Simulation summary

Within HSE06 on r2SCAN geometries, a Ga atom (neighbours O at 1.84, 1.86 and 1.96 Å; H at 1.58 Å; nearest metal In at 2.80 Å; 1.58 Å from the defect) at an O vacancy holding two H (charge 0; as two H on metals; the missing O was bonded to 2 In and 1 Ga; nearest metals Ga at 1.8 Å, In at 2.3 Å, In at 2.4 Å, Ga at 3.2 Å and Ga at 3.4 Å) in a-InGaZnO4 at a low density of 5.24 g/cm³ (remark: such values missed their lab check; a learned potential made the glass) is found to have a ⁷¹Ga quadrupole coupling C_Q (eQV_zz/h) of 25.4 MHz and a quadrupolar asymmetry parameter η_Q of 0.11.